First-principles data

compound, case, functional, remark, result
reaction AlH2(EtCp)* → AlH(EtCp)* + H* on Al/Ru-terminated RuAl(110), -, harmonic transition-state theory on r2SCAN+rVV10//rev-vdW-DF2, the same calculation in rev-vdW-DF2 missed its lab check on barriers; the slab's lower magnetic state isn't used, log10 of the probability of reaction per surface impingement from the gas at 300 °C 0.0
reaction Ir(MeCp)(chd)* → Ir(cyclo[C(CH2)CHCHCHCH])(chd)* + H* on Ir(211) precovered with 5.5 H per nm², "1.82 nm² cell, chd: 1,3-cyclohexadiene", harmonic transition-state theory on rev-vdW-DF2, "this method missed its lab check on clean surfaces' barriers; may be too fast, as any rise to the separated fragments isn't counted", "common logarithm of the reaction probability per surface collision from the gas phase at 300 °C, layer blocking not included 0.0"
reaction Mo(CH2CHCH2)Cp(CO)2* → Mo(CH2CHCH2)(CO)2* + (Cp)* on Mo(110) precovered with 11.4 O per nm², slab area 1.75 × 10⁻¹⁴ cm² per cell, harmonic transition-state theory on optB88-vdW//rev-vdW-DF2, "the same calculation in rev-vdW-DF2 missed its lab check on clean surfaces' barriers; the layer has a lower arrangement that the search missed; the layer rearranges into a higher form than its reference, and a lower one may exist; a lower path may have been missed; only an estimate, as no saddle converged; may be too fast, as any rise to the separated fragments isn't counted; DFT didn't follow the whole path", "common logarithm of the reaction probability per surface collision from the gas phase at 300 °C, layer blocking not included -19.5"
reaction Ru(CH2CHCHCH2)(PhEt)* → Ru(CH2CHCHCH)(PhEt)* + H* on Ru(10-15) precovered with 11.8 H per nm², "1.69 nm² cell, PhEt: ethylbenzene", harmonic transition-state theory on rev-vdW-DF2, "this method missed its lab check on clean surfaces' barriers; the barrier may be too low, as DFT didn't follow the whole path; may be too fast, as any rise to the separated fragments isn't counted", "common logarithm of the reaction probability per surface collision from the gas phase at 300 °C, layer blocking not included 0.0"
decomposition of NiCl2* to NiCl* + Cl* on the Al/Ni termination of NiAl(110) in the presence of preadsorbed aluminum (12.8 atoms/nm²), slab area 0.94 × 10⁻¹⁴ cm² per cell, harmonic transition-state theory on r2SCAN+rVV10//rev-vdW-DF2, the same calculation in rev-vdW-DF2 missed its lab check on clean surfaces' barriers, log10 of the probability of reaction per surface impingement from the gas at 300 °C 0.0
Al(CH3)2Cl* dissociation to Al(CH3)2* and Cl* on the Al/Co-terminated CoAl(110) surface at a preadsorbed PF3 coverage of 3.3 nm⁻², slab area 0.91 × 10⁻¹⁴ cm² per cell, harmonic transition-state theory on rev-vdW-DF2, "this method missed its lab check on clean surfaces' barriers; the saddle is mainly another motion than the bond's breaking; may be too fast, as any rise to the separated fragments isn't counted", "common logarithm of the reaction probability per surface collision from the gas phase at 300 °C, layer blocking not included 0.0"
reaction MoOCl4* → MoOCl3* + Cl* on Si-terminated Mo3Si(110) precovered with 7.4 Cl per nm², slab area 1.35 × 10⁻¹⁴ cm² per cell, harmonic transition-state theory on optB88-vdW//rev-vdW-DF2, "the same calculation in rev-vdW-DF2 missed its lab check on clean surfaces' barriers; the layer rearranges into a higher form than its reference, and a lower one may exist; any barrier to entering the layer is left out; only an estimate, as no saddle converged; may be too fast, as any rise to the separated fragments isn't counted", "common logarithm of the reaction probability per surface collision from the gas phase at 300 °C, layer blocking not included -8.8"
the reaction HCOOH* → COOH* + H* on Rh(211) precovered with 1.7 (Cp) per nm², 1.78 nm² cell, harmonic transition-state theory on r2SCAN+rVV10//rev-vdW-DF2, "the same calculation in rev-vdW-DF2 missed its lab check on clean surfaces' barriers; the barrier may be too high, as the path starts above the reactants' lowest state; the layer rearranges into a higher form than its reference, and a lower one may exist; the search may have missed a lower arrangement of the layer; any barrier to entering the layer is left out; the saddle is mainly another motion than the bond's breaking; the slab's lower magnetic state isn't used", "common logarithm of the reaction probability per surface collision from the gas phase at 300 °C, layer blocking not included 0.0"
elementary step Al(CH3)2Cl* → Al(CH3)2* + Cl* on the Al-terminated (001) surface of θ-phase CuAl2 at a preadsorbed I coverage of 6.8 nm⁻², slab area 1.46 × 10⁻¹⁴ cm² per cell, harmonic transition-state theory on optB88-vdW//rev-vdW-DF2, "the same calculation in rev-vdW-DF2 missed its lab check on clean surfaces' barriers; the saddle has no imaginary mode on a rigid slab; the surface itself rearranges; any barrier to entering the layer is left out; may be too fast, as any rise to the separated fragments isn't counted", "common logarithm of the reaction probability per surface collision from the gas phase at 300 °C, layer blocking not included -6.0"
the reaction SiH3N(CH3)2* → N(CH3)2* + SiH3* on Ru/Si-terminated CsCl-type RuSi(110) precovered with 12.3 F per nm², 0.97 nm² cell, harmonic transition-state theory on r2SCAN+rVV10//rev-vdW-DF2, "the same calculation in rev-vdW-DF2 missed its lab check on clean surfaces' barriers; the layer has a lower arrangement that the search missed; the surface itself rearranges; counts from the reactant's rearranged layer; the top may be too high, as its layer is in a higher form than the reactant's; may include a further rebuilding of the surface; only an estimate, as no saddle converged; may be too fast, as any rise to the separated fragments isn't counted", "common logarithm of the reaction probability per surface collision from the gas phase at 300 °C, layer blocking not included -50.6"
"Al(CH3)3(ads) → Al(CH3)2(ads) + CH3(ads) on Al3Ta(110) (Al termination, I precoverage 5.7 nm⁻²)", slab area 1.4 × 10⁻¹⁴ cm² per cell, harmonic transition-state theory on rev-vdW-DF2, "this method missed its lab check on clean surfaces' barriers; any barrier to entering the layer is left out; only an estimate, as no saddle converged", "common logarithm of the reaction probability per surface collision from the gas phase at 300 °C, layer blocking not included -3.7"
"dissociation of adsorbed Si2H6 into adsorbed SiH3SiH2 and H on Cl-covered, Si-terminated tetragonal MoSi2(112) (8.1 Cl nm⁻²)", slab area 1.24 × 10⁻¹⁴ cm² per cell, harmonic transition-state theory on r2SCAN+rVV10//rev-vdW-DF2, "the same calculation in rev-vdW-DF2 missed its lab check on clean surfaces' barriers; the layer has a lower arrangement that the search missed; the saddle has no imaginary mode on a rigid slab; the surface itself rearranges; the layer rearranges into a higher form than its reference, and a lower one may exist; may include a further rebuilding of the surface", "common logarithm of the reaction probability per surface collision from the gas phase at 300 °C, layer blocking not included -8.3"
bond cleavage in SiH3CH3* giving SiH2CH3* + H* on Si-terminated C54-TiSi2(111) after preadsorption of 8.8 Br atoms nm⁻², slab area 1.36 × 10⁻¹⁴ cm² per cell, harmonic transition-state theory on optB88-vdW//rev-vdW-DF2, the same calculation in rev-vdW-DF2 missed its lab check on clean surfaces' barriers; the layer has a lower arrangement that the search missed; the surface itself rearranges; the search may have missed a lower arrangement of the layer; may include a further rebuilding of the surface; the layer is metastable, "common logarithm of the reaction probability per surface collision from the gas phase at 300 °C, layer blocking not included -9.8"
the reaction ScCp3* → Sc(cyclo[CCHCHCHCH])Cp2* + H* on Al/Sc-terminated Al3Sc(111) precovered with 2.5 (Cp) per nm², 2.03 nm² cell, harmonic transition-state theory on RPBE//rev-vdW-DF2, "the surface itself rearranges; any barrier to entering the layer is left out; only an estimate, as no saddle converged; may be too fast, as any rise to the separated fragments isn't counted", "common logarithm of the reaction probability per surface collision from the gas phase at 300 °C, layer blocking not included -20.2"
"dissociation of adsorbed WO2Cl2 into adsorbed WO2Cl and Cl on O-covered, Si-terminated tetragonal WSi2(112) (12.1 O nm⁻²)", slab area 1.24 × 10⁻¹⁴ cm² per cell, harmonic transition-state theory on RPBE//rev-vdW-DF2, "the saddle has no imaginary mode on a rigid slab; the surface itself rearranges; the layer rearranges into a higher form than its reference, and a lower one may exist; may include a further rebuilding of the surface; may be too fast, as any rise to the separated fragments isn't counted", "common logarithm of the reaction probability per surface collision from the gas phase at 300 °C, layer blocking not included -26.7"
Co(CO)3(NO)(ads) → Co(CO)2(NO)(ads) + CO(ads) on the Si-terminated (111) surface of CoSi2 at a CO precoverage of 3.6 nm⁻², slab area 1.12 × 10⁻¹⁴ cm² per cell, harmonic transition-state theory on RPBE//rev-vdW-DF2, "any barrier to entering the layer is left out; may be too fast, as any rise to the separated fragments isn't counted", "common logarithm of the reaction probability per surface collision from the gas phase at 300 °C, layer blocking not included -18.3"
reaction SiH3N(CH3)2* → N(CH3)2* + SiH3* on Si-terminated PtSi(011) (axes b < a < c) precovered with 3.8 PF3 per nm², slab area 1.58 × 10⁻¹⁴ cm² per cell, harmonic transition-state theory on optB88-vdW//rev-vdW-DF2, "the same calculation in rev-vdW-DF2 missed its lab check on clean surfaces' barriers; the barrier may be far too high, as the path may not begin at the reactant's lowest pose; counts from the reactant's rearranged layer; the top may be too high, as its layer is in a higher form than the reactant's; any barrier to entering the layer is left out; may be too fast, as any rise to the separated fragments isn't counted", "common logarithm of the reaction probability per surface collision from the gas phase at 300 °C, layer blocking not included -4.2"
fluorine transfer to the surface (TaF5* → TaF4* + F*) on Si-terminated TaSi2(10-12) with an initial Si adatom density of 15.7 nm⁻², slab area 1.53 × 10⁻¹⁴ cm² per cell, harmonic transition-state theory on RPBE//rev-vdW-DF2, the layer has a lower arrangement that the search missed; the surface itself rearranges; the layer is metastable, log10 of the probability of reaction per surface impingement from the gas at 300 °C -3.7
the reaction SiH2Cl2* → SiH2Cl* + Cl* on Ni-terminated δ-Ni2Si(100) (axes b < a < c) precovered with 5.7 CO per nm², 1.05 nm² cell, harmonic transition-state theory on RPBE//rev-vdW-DF2, "the barrier may be too high, as the path starts above the reactants' lowest state; the saddle has no imaginary mode on a rigid slab; the layer rearranges into a higher form than its reference, and a lower one may exist; the barrier may be too low, as DFT didn't follow the whole path", "common logarithm of the reaction probability per surface collision from the gas phase at 300 °C, layer blocking not included -14.0"